Task: estimate the RPBE//rev-vdW-DF2 result for NiCl2 adsorbed on Ni-terminated δ-Ni2Si(100) (axes b < a < c) precovered with 22.9 Ni per nm² (1.05 nm² surface supercell) (remark: the same calculation in rev-vdW-DF2 missed its lab check on clean surfaces; a bond is so stretched that an adsorbate may be little more than its pieces; an adsorbed state may be short-lived; it may split as it lands).
Answer: surface binding energy of the adsorbate, Eb (negative if bound) -2.91 eV and ΔΔE_ads vs. clean surface (positive = weaker binding) -0.17 eV

Task: estimate the r2SCAN+rVV10//rev-vdW-DF2 result for RuCl2(CO)3 on Ru(0001) with 7.9 preadsorbed O atoms per nm² (1.02 nm² surface supercell) (remark: the same calculation in rev-vdW-DF2 missed its lab check on clean surfaces).
Answer: surface binding energy of the adsorbate, Eb (negative if bound) -3.39 eV

Q: What does optB88-vdW//rev-vdW-DF2 give for NH3 on the (111) surface of rhodium precovered with 3.0 PF3 species per nm² (1.01 nm² surface supercell) (remark: the same calculation in rev-vdW-DF2 missed its lab check on clean surfaces)?
A: The surface binding energy of the adsorbate, Eb (negative if bound) is -1.29 eV and the ΔΔE_ads vs. clean surface (positive = weaker binding) is -0.15 eV.

Q: What does rev-vdW-DF2 give for Cu(dmap)2 adsorbed on Al-terminated θ-CuAl2(001) precovered with 5.5 C2H5 per nm² (1.83 nm² cell, dmap: 1-dimethylamino-2-propoxide) (remark: this method missed its lab check on clean surfaces; the surface itself rearranges; the layer rearranges into a higher form than its reference, and a lower one may exist; an adsorbed state may be short-lived; it may split as it lands)?
A: The surface binding energy of the adsorbate, Eb (negative if bound) is -0.97 eV.

Task: estimate the r2SCAN+rVV10 result for C2H4 on fluorinated cubic bixbyite Y2O3(111) with F_br at 3.1 nm⁻² (molecularly adsorbed at 0.52 per nm²) (remark: not checked against measurements).
Answer: adsorption energy, negative when adsorption is favourable -0.57 eV

Q: What does rev-vdW-DF2//r2SCAN+rVV10 give for Pt(MeCp)Me3 adsorbed on hydroxylated wurtzite ZnO(0001), with 5.6 bridging OH per nm² (molecularly adsorbed at 0.92 per nm²) (remark: not checked against measurements; partly dissociated, with a bond stretched by over 18%; the slab has an unscreened polarization field; a bond of the surface opens)?
A: The adsorption energy, negative when adsorption is favourable is -1.09 eV.

Task: estimate the RPBE-D3//r2SCAN+rVV10 result for N2H4 on 1 ML Cl-capped Si(111) (one Cl atop each top Si) (molecularly adsorbed at 0.87 per nm²) (remark: not checked against measurements).
Answer: adsorption energy, negative when adsorption is favourable -0.20 eV

Q: What does r2SCAN+rVV10 give for WF6 adsorbed on bare ZrN(100) (coverage 0.73 per nm², intact) (remark: this method missed its lab check)?
A: The adsorption energy, negative when adsorption is favourable is -5.23 eV.

Task: estimate the optB88-vdW//rev-vdW-DF2 result for Si3H8 adsorbed on Si-terminated NiSi2(111) with 15.6 × 10¹⁴ atoms/cm² of predeposited Si (1.15 nm² surface supercell) (remark: the same calculation in rev-vdW-DF2 missed its lab check on clean surfaces).
Answer: surface binding energy of the adsorbate, Eb (negative if bound) -0.55 eV and ΔΔE_ads vs. clean surface (positive = weaker binding) 0.09 eV

Q: What does rev-vdW-DF2 give for ZrCl4/Ag(111), clean surface (molecularly adsorbed at 0.87 per nm²) (remark: the same calculation in r2SCAN+rVV10 missed its lab check)?
A: The adsorption energy, negative when adsorption is favourable is -0.45 eV.

Task: estimate the rev-vdW-DF2//r2SCAN+rVV10 result for RuO4 adsorbed on aminated monoclinic HfO2(001), with 3.8 bridging NH2 and 3.8 bridging OH per nm² (coverage 0.95 per nm², intact) (remark: not checked against measurements; the surface is metastable, as it has a lower form).
Answer: adsorption energy, negative when adsorption is favourable -0.59 eV

Q: What does ωB97M-V//r2SCAN+rVV10 give for InMe3 adsorbed on α-cristobalite SiO2(101) with 4.9 Cl per nm² (molecularly adsorbed at 0.61 per nm²) (remark: not checked against measurements)?
A: The adsorption energy, negative when adsorption is favourable is -0.51 eV.

Q: What does rev-vdW-DF2//r2SCAN+rVV10 give for Ta(NMe2)5 adsorbed on bare GaN(10-10) (molecularly adsorbed at 0.55 per nm²) (remark: not checked against measurements; at best metastable, as a reacted form is lower in r2SCAN+rVV10)?
A: The adsorption energy, negative when adsorption is favourable is -1.90 eV.

Q: What does optB88-vdW//rev-vdW-DF2 give for Rh(CH2CHCH2)(CO)2_ad on the RhAl(110) facet terminated by both Al and Rh and already bearing Al(CH3) at a surface density of 4.0 nm⁻² (1.01 nm² surface supercell) (remark: the same calculation in rev-vdW-DF2 missed its lab check on clean surfaces; an adsorbed state may be short-lived)?
A: The surface binding energy of the adsorbate, Eb (negative if bound) is -2.50 eV and the ΔΔE_ads vs. clean surface (positive = weaker binding) is 0.39 eV.

Task: estimate the rev-vdW-DF2 result for SiBr3I on the Si/Ti-terminated C54 TiSi2(131) surface (a < b < c setting) (remark: this method missed its lab check; an adsorbate has partly split; some starts fell apart, so it may be short-lived).
Answer: surface binding energy of the adsorbate, Eb (negative if bound) -2.51 eV and formation energy (gas-phase reference states: HBr, SiH4, HI, H2) -5.41 eV

Q: What does r2SCAN+rVV10 give for SiMe3Cl adsorbed on bare rutile GeO2(110) (molecularly adsorbed at 0.93 per nm²) (remark: not checked against measurements; depends on the slab's thickness; at best metastable, as a reacted form is lower in r2SCAN+rVV10)?
A: The adsorption energy, negative when adsorption is favourable is -1.00 eV.

Q: What does optB88-vdW//rev-vdW-DF2 give for CH3CH2OH/Ir(111) with 1.9 EtCp nm⁻² preadsorbed (1.61 nm² surface supercell) (remark: the same calculation in rev-vdW-DF2 missed its lab check on clean surfaces)?
A: The surface binding energy of the adsorbate, Eb (negative if bound) is -0.81 eV.

Task: estimate the rev-vdW-DF2 result for OH on an initially clean (110) surface of RuO2 (molecularly adsorbed at 0.85 per nm²) (remark: the same calculation in r2SCAN+rVV10 missed its lab check).
Answer: adsorption energy, negative when adsorption is favourable -3.08 eV

Q: What does rev-vdW-DF2 give for SiH2Cl2 adsorbate on CoSi2(111) (Si termination) precovered with acetylacetonate at 3.4 nm⁻² (1.49 nm² cell, acac: acetylacetonate) (remark: this method missed its lab check on clean surfaces; the surface itself rearranges; the layer rearranges into a lower form than its reference; an adsorbed state may be short-lived; the layer has a lower arrangement that the search missed)?
A: The surface binding energy of the adsorbate, Eb (negative if bound) is -0.24 eV.

Task: estimate the r2SCAN+rVV10//rev-vdW-DF2 result for an adsorbed F atom on the Si-terminated tetragonal WSi2(112) surface precovered with 14.5 Si atoms/nm² (1.24 nm² surface supercell) (remark: the same calculation in rev-vdW-DF2 missed its lab check on clean surfaces; the surface itself rearranges; the search may have missed a lower arrangement of the layer).
Answer: surface binding energy of the adsorbate, Eb (negative if bound) -5.51 eV and ΔΔE_ads vs. clean surface (positive = weaker binding) 0.10 eV

Task: estimate the r2SCAN+rVV10 result for H2O2 on the bare (111) surface of bixbyite In2O3 (molecularly adsorbed at 0.56 per nm²) (remark: at best metastable, as a reacted form is lower in r2SCAN+rVV10).
Answer: adsorption energy, negative when adsorption is favourable -1.26 eV

Task: estimate the r2SCAN+rVV10//rev-vdW-DF2 result for H2O2/Mo(110) with 2.3 EtCp nm⁻² preadsorbed (1.75 nm² surface supercell) (remark: the same calculation in rev-vdW-DF2 missed its lab check on clean surfaces; an adsorbed state may be short-lived).
Answer: surface binding energy of the adsorbate, Eb (negative if bound) -0.59 eV

Q: What does RPBE-D3//r2SCAN+rVV10 give for aniline adsorbed on hydroxylated MgO(111), with 13.1 bridging OH per nm² (coverage 1.09 per nm², intact) (remark: not checked against measurements)?
A: The adsorption energy, negative when adsorption is favourable is -0.73 eV.

Task: estimate the r2SCAN+rVV10//rev-vdW-DF2 result for Ru/Si-terminated CsCl-type RuSi(110) precovered with 13.4 O per nm², with Si2H6 adsorbed (0.97 nm² surface supercell) (remark: the same calculation in rev-vdW-DF2 missed its lab check on clean surfaces; the surface itself rearranges; it may split as it lands; the layer has a lower arrangement that the search missed; may include a further rebuilding of the surface).
Answer: surface binding energy of the adsorbate, Eb (negative if bound) -0.42 eV